- [PtCl3(OH)2(H2O)]⁻ in aqueous solution, octahedral, S = 0: B3LYP-D4/C-PCM with no outer waters (remark: a species may have a lower form) shortest bond length from Pt to Cl 2.359 Å, longest bond length from Pt to Cl 2.377 Å, shortest bond length from Pt to hydroxide 1.969 Å, longest bond length from Pt to hydroxide 2.010 Å, bond length from Pt to water 2.126 Å